Computed values

Compound  Space group  System  Method  low-frequency dielectric constant
sodium silver scandium chloride (Na2AgScCl6)  R-3  -  r2SCAN+D3(BJ)-ATM  7.8
TlSr2IO6  R3  -  GGA-PBEsol  12.8
AlGa3P2As2  Pmm2  pressurized to 1.5 GPa  r²SCAN  11.5
NaO2Cl  C2/c  +1% [001] uniaxial strain, lateral dimensions fixed  r2SCAN+D3(BJ)  4.5
cubic magnesium peroxide  -  biaxially strained by -0.5% in the (001) plane  PBEsol+D3(BJ)  6.4
GaAsO4 (gallium arsenate)  C2221  -  GGA-PBEsol  5.7
lutetium bismuth oxide (LuBiO3)  R-3  pressurized to 6 GPa  r²SCAN  24.6
Sr3Ga2O6  I4/mmm  -  DFT-LDA  15.9
Mg3TeS2  Cmc21  -  GGA-PBEsol  7.8
LuLa3N2Se2F2  Cm  -  r²SCAN  17.7
Mg4STe3  Pmn21  -  GGA-PBEsol  8.0
GaO (gallium monoxide)  Immm  -  GGA-PBEsol  15.4